Computed values

## Nb4SnSe8 in F-43m, As substituting for Sn, 1 in 4
PBE0 results
remark: doubtful
calculated widest gap near the Fermi level: 1.018 eV
calculated gap between filled and empty levels: 1.018 eV
net spin moment of the cell: 1 μB

## TiSrF5 in #15
M06-SX results
calculated widest gap near the Fermi level: 4.321 eV
calculated gap between filled and empty levels: 4.043 eV
largest spin moment on one atom: 0.919 μB

## RhRu3 in #187, Co_Rh (site 2 of 2), Co doping level: 11.1%
HISS results
remark: doubtful
net spin moment of the cell: 2.103 μB

## A15 PtTi3, Mg_Pt, 1 out of 8
PET-OMAD-S (machine-learned potential) results
substitution energy: 3.53 eV

## LiNbO3-type SnZnO3
HSE06 results
calculated widest gap near the Fermi level: 3.200 eV
calculated gap between filled and empty levels: 3.200 eV
experimental value: band gap 3.4 eV

## Rh2Pt in I4/mmm
r2SCAN+SOC results
remark: doubtful: it includes the strain energy of another functional's geometry
formation energy: -0.02 eV per atom

## chalcopyrite GaCuSe2, (1 1 0) surface, 7.9 Å thick
r2SCAN results
surface energy: 0.43 J/m²

## Ga2InP3 in #5
PBEsol+D3(BJ) results
calculated band gap: 1.21 eV

## Cs4Se2Te3S in #1
MACE-MPA-0 (machine-learned potential) results
volume: 45.8 Å³ per atom

## ZrCaP in #129
PET-OMAD-S (machine-learned potential) results
remark: without LO-TO splitting
highest zone-center phonon frequency: 271 cm⁻¹

## Sc3GeS2 in #164, (11-20) surface, 5.6 Å thick
r2SCAN+SOC results
remark: doubtful: it includes the strain energy of another functional's geometry
surface energy: 1.36 J/m²

## Ga4Zn3PdSr2 in #21, Sn_Zn (5-fold site), 1 out of 9
PBEsol results
substitution energy: -0.14 eV

## Al10CuMo in #2
vdW-DF2 results
density of states within about 0.4 eV of the Fermi level: 0.494 states/eV per atom

## GaIn2P2As in #8, (0 1 0) surface, 10.2 Å thick
r2SCAN results
ionization potential: 5.29 eV

## Al3GaIn4Sb8 in #42, Al_In^0, supercell size: 32 atoms, reference: pure elements
PBEsol results
remark: doubtful: it relaxed to a cell whose proportions differ from the given one's by over 8%
formation energy: -0.07 eV

## Ti3SiO8 in #10, Bi_Si, 1 out of 4
mBEEF results
net spin moment of the cell: 1 μB
largest spin moment on one atom: 0.233 μB

## SnZnCu2SSe3 in #1, P_S, 1 out of 4
PBEsol results
substitution energy: 1.04 eV

## Sr2ScO3Cl in P4/nmm, (100) surface, 4.1 Å film
r2SCAN results
electron affinity: 1.65 eV

## Al2Zn2Ca in #129, (1 1 0) surface, 8.3 Å thick
r2SCAN+D3(BJ) results
work function: 3.92 eV

## Sn3Ge13 in #8, V_Ge^0 (site 6 of 13), 48-atom simulation cell
r2SCAN results
density of states within about 0.4 eV of the Fermi level: 0.147 states/eV per atom

## MoCrCN in #164, N_i^0, 32-atom simulation cell
mBEEF results
density of states within about 0.4 eV of the Fermi level: 0.361 states/eV per atom

## PtRhFeMg in #216, (1 1 0) surface, 8.6 Å thick
PBEsol results
net magnetic moment: 1.00 μB per atom

## Ga4In2Te5Se, V_Te^0 (site 5 of 5) in a sheet, supercell size: 36 atoms, reference: pure elements
r2SCAN results
formation energy: 2.52 eV

## La6SiGe2Se3 in #2, Sb_Ge, 1 out of 6
HSE06 results
remark: doubtful: it includes the strain energy of another functional's geometry
substitution energy: -1.24 eV

## ZnBe3Te2S2 in #35
optPBE-vdW results
bulk modulus: 64 GPa

## SnAlNb4C2 in #187, Ge_C, 1 out of 8
BEEF-vdW results
substitution energy: 3.66 eV

## Zn2Cd2S3Te in #160, (11-20) surface, 4.0 Å thick
r2SCAN results
mean distance to the nearest neighbour: 2.371 Å
distance between the film's outermost nuclei: 3.355 Å
shortest distance between two atoms: 2.244 Å

## RhRuSr2Ge2 in #115, V_Ru^0, 24-atom simulation cell
LDA results
density of states within about 0.4 eV of the Fermi level: 0.595 states/eV per atom

## CuRbC2 in #131, B_C, 1 out of 16
HSE06 results
remark: doubtful
calculated widest gap near the Fermi level: 1.801 eV
calculated gap between filled and empty levels: 0.000 eV

## Ga2Sc6N in #225, Cd_Ga, 1 out of 8
r2SCAN results
substitution energy: 0.68 eV

## Zr2MoB6 in P6/mmm, (10-10) surface, 4.6 Å film
PBEsol+DMFT results
largest lasting moment of a d shell in the paramagnet: 0.119 μB
largest instantaneous moment of a d shell: 1.720 μB
mass enhancement of the quasiparticles: 1.037

## In3Se4 in R-3m
r2SCAN+D3(BJ) results
lattice constant a: 3.991 Å
lattice constant c: 38.37 Å
experimental value: a = 3.964, c = 39.59 Å (layered rhombohedral)